* near-interface oxygen vacancy in the a-Al2O3/SnO(001) stack, 2.7 Å into the SnO from interface 1, total charge 0, reaction: the O vacancy + H2 → 2 H on its cations: RPBE (remark: one path at one site in one model; not checked against measurements) energy of the initial state relative to the neutral site alone and H2 in the gas 0.31 eV, energy of the transition state relative to the neutral site alone and H2 in the gas 1.34 eV, energy of the final state relative to the neutral site alone and H2 in the gas 0.52 eV
* HCl_ad on the CoSi(100) facet terminated by both Co and Si and already bearing H adatoms at an areal density of 15.4 nm⁻², cell cross-section 1.17 nm^2: r2SCAN+rVV10//rev-vdW-DF2 (remark: the same calculation in rev-vdW-DF2 missed its lab check on clean surfaces; the slab's lower magnetic state isn't used) adsorption energy (negative if bound) -0.31 eV
* amorphous In-Ga-Zn oxide (In:Ga:Zn = 3:2:1), O atom (bonded to 1 In, 2 Ga and 1 Zn; 3.86 Å from the defect) at interstitial H (charge -1; as H on metal; nearest metals Ga at 1.7 Å, Ga at 1.9 Å, Ga at 2.8 Å, Ga at 2.9 Å and In at 3.3 Å): DFT (r2SCAN) (remark: such values missed their lab check; a learned potential made the glass; usually not the lowest form at this charge) quadrupole coupling C_Q of ¹⁷O -2.79 MHz, field-gradient asymmetry η 0.72
* amorphous In-Ga-Zn oxide (In:Ga:Zn = 2:1:3), O atom (bonded to 2 In, 1 Ga and 1 Zn; 3.05 Å from the defect) at an O vacancy (charge +2; the missing O was bonded to 2 In and 1 Zn; nearest metals Zn at 2.4 Å, Zn at 2.6 Å, In at 2.7 Å, In at 3.0 Å and In at 3.1 Å): DFT (r2SCAN) (remark: not checked against measurements; a learned potential made the glass; without the cell's charged background, about 0.2 eV higher per unit of positive charge; with the core hole its sign may differ) initial-state O 1s binding-energy shift (relative to its element's mean in the defect-free film) 0.58 eV, initial-state O 1s binding-energy shift (relative to the same atom without the defect) 0.15 eV
* first transition state in the aqueous oxidation of the Si-H bond of Si(OH)-H on an edge of a ten-atom cage cut from silicon and capped with H, as on a (100) face (a cluster model of silicon) by peracetic acid with HF, 3 further explicit waters, etchant at 1 mol/L, its parts already together, multistep oxidation; at this point: Si-O forms and 2 H transfers: ωB97M-V/SMD//B3LYP-D4 Si-H Wiberg bond order (bond to the leaving group) 0.91, intrinsic atomic orbital charge on the central Si 0.68 e, intrinsic atomic orbital charge on the leaving H -0.14 e, Si-O Wiberg bond order (forming bond) 0.24
* subsurface interstitial F under the Si-terminated ZrSi2(021) surface, axes c < a < b, 1.6 F atoms/nm², most stable site 2.58 to 5.16 Å deep: rev-vdW-DF2 vibrational frequency of F in the fixed host (lowest of three modes) 195 cm⁻¹, vibrational frequency of F in the fixed host (middle of three modes) 280 cm⁻¹, vibrational frequency of F in the fixed host (highest of three modes) 489 cm⁻¹
* amorphous Ga-Zn oxide (Ga:Zn = 1:2), O atom (bonded to 1 Ga and 3 Zn; 3.61 Å from the defect) at interstitial H (charge +1; as a hydroxyl; nearest metals Zn at 2.4 Å, Zn at 2.5 Å, Ga at 2.6 Å, Zn at 2.7 Å and Ga at 3.4 Å): HSE06 on r2SCAN geometries (remark: such values missed their lab check; a learned potential made the glass; includes a lasting rearrangement of the glass; the sign means little, as η is near 1) quadrupole coupling C_Q of ¹⁷O 2.48 MHz
* tetragonal SrTiO3 (space group I4/mcm), Hg on Ti's site, net spin 0 μB at charge 0 and 1 μB at charge -1, in a metastable form at charge 0: DFT (r2SCAN) (remark: one charge is never the lowest (negative U); depends on the cell's size; may include a distortion of the host itself; such values missed their lab check) relaxation energy (charge 0, from the geometry of charge -1) 0.78 eV, Huang Rhys factor (charge 0, from the geometry of charge -1) 17, effective phonon energy (charge 0, along the 0/-1 configuration coordinate) 34 meV, relaxation energy (charge -1, from the geometry of charge 0) 1.00 eV, Huang Rhys factor (charge -1, from the geometry of charge 0) 22, effective phonon energy (charge -1, along the 0/-1 configuration coordinate) 37 meV
* the reaction AlH(CH3)* → Al(CH3)* + H* on Al-terminated D023-ZrAl3(110): harmonic transition-state theory on rev-vdW-DF2 (remark: this method missed its lab check on barriers) log10 of the forward rate constant in s⁻¹ (200 °C) 11.4, log10 of the forward rate constant in s⁻¹ (300 °C) 11.8, log10 of the forward rate constant in s⁻¹ (400 °C) 12.1, log10 of the backward rate constant in s⁻¹ (300 °C, per site at unit coverages) 11.9
* Si (space group #227), Tl on Si's site at the 90° Shockley partial, Burgers vector 1/6⟨112⟩, line along ⟨110⟩, glide plane (111), core structure: glide set, with the double-period reconstruction, one defect per 15.4 Å of line: DFT (r2SCAN) (remark: this method missed its lab check) binding energy to the dislocation (positive if they attract, Fermi level 0.07 eV above the valence band) 0.74 eV, binding energy to the dislocation (positive if they attract, Fermi level 0.59 eV above the valence band) 0.77 eV
* gas-phase dissociative electron attachment e⁻ + PtMe2(PMe3) → PtMe(PMe3)⁻ + CH3: r2SCAN-D4//ωB97X-D3(BJ) (remark: not checked against measurements) thermochemical threshold energy at 0 K 0.64 eV
* OH/H-terminated GaN(10-10) (OH on every top Ga, H on every top N) with 6.1 OH nm⁻² exchanged for F, reaction OH(surface) + HF(g) → F(surface) + H2O(g), 0.99 nm^2 surface supercell: HSE06//r2SCAN+rVV10 (remark: not checked against measurements) mean reaction energy (from zero up to this coverage) -0.28 eV, mean reaction energy (from 4.1 per nm² up to this coverage) -0.27 eV